Computed values

| Compound | Symmetry | Case | Theory | Remark | Semilocal electron affinity [eV] | Semilocal ionisation energy [eV] |
|---|---|---|---|---|---|---|
| ScSbO4 (010) | Cmmm | - | r2SCAN+rVV10 | - | 5.60 | 7.94 |
| tetragonal bismuth titanate (101) | - | - | r2SCAN+rVV10 | a learned potential puts a cut that couldn't be used 0.13 J/m² lower; the crystal distorts in a learned potential | 3.41 | 5.46 |
| BiGeTe3 (0001) | P-31m | - | r2SCAN+rVV10 | - | 4.50 | 5.01 |
| Cd4OS3 (110) | Pmn21 | - | r2SCAN+rVV10 | about 0.4 eV less on a face of like energy | 5.28 | 6.43 |
| MgAs2 (110) | I4122 | - | r2SCAN+rVV10 | - | 3.48 | 4.62 |
| LiInSnO4 (110) | Imma | - | r2SCAN+rVV10 | - | 3.71 | 6.58 |
| Mg8Mn3O11 | R-3m | (10-122) surface | r2SCAN+U+rVV10 | - | 0.76 | 4.02 |
| Bi2GeTe4 (0001) | R-3m | - | r2SCAN+rVV10 | - | 4.26 | 4.87 |
| Ga4SiC4 (10-10) | P63mc | - | r2SCAN+rVV10 | a learned potential puts a cut that couldn't be used 1.02 J/m² lower | 3.17 | 4.24 |
| AlPO4 (aluminum phosphate) | P21 | (10-1)-oriented surface | r2SCAN+rVV10 | about 0.8 eV less on a face of like energy | 4.06 | 10.30 |
| Cs2SnAs2Se6 (0001) | P-3 | - | r2SCAN+rVV10 | - | 3.05 | 3.70 |
| Ba3V4O13 (100) | C2/c | - | DFT-r2SCAN | - | 2.50 | 5.88 |
| schmitterite (UTeO5) | Pbcm | (100) surface | r2SCAN+rVV10 | the crystal distorts in a learned potential | 4.13 | 6.53 |
| YMoB4 (211) | Pbam | - | r2SCAN+rVV10 | - | 3.94 | 4.25 |
| HfSnO4 (100) | Cmmm | - | r2SCAN+rVV10 | - | 4.80 | 7.87 |
| CaMn(CO3)2 | R-3 | (10-14) surface | r2SCAN+rVV10 | - | 1.69 | 5.17 |
| In4Sb2Se9 (101) | P21/m | - | r2SCAN+rVV10 | - | 3.95 | 5.23 |
| tetragonal spinel lithium zinc niobate (100) | - | - | r2SCAN+rVV10 | - | 3.05 | 6.47 |
| orthorhombic germanium disulfide (111) | Fdd2 | - | r2SCAN+rVV10 | - | 3.88 | 6.60 |
| ordered MgTe0.5Se0.5 (110) | I-42d | - | r2SCAN+rVV10 | - | 3.04 | 6.23 |
| AcH3 (actinium trihydride) | Fm-3m | (111)-oriented surface | r2SCAN+rVV10 | - | 2.15 | 3.19 |
| AgCd2GaS4 (110) | Pmn21 | - | r2SCAN+rVV10 | - | 4.53 | 6.10 |
| huebnerite manganese tungstate (010) | - | - | r2SCAN+rVV10 | - | 3.58 | 5.37 |
| ScInN2 | Pmc21 | (010) surface | DFT-r2SCAN | - | 3.59 | 5.70 |